Calculated properties

When Mg<sub>3</sub>Ta<sub>6</sub>O<sub>11</sub> (P-3m1) is calculated with r²SCAN, the calculated smallest direct band-gap energy E<sub>g</sub>,dir is 1.10 eV.
We ran r²SCAN on TlOsCl6 (F-43m) and found that its calculated smallest direct band-gap energy E<sub>g</sub>,dir is 1.33 eV.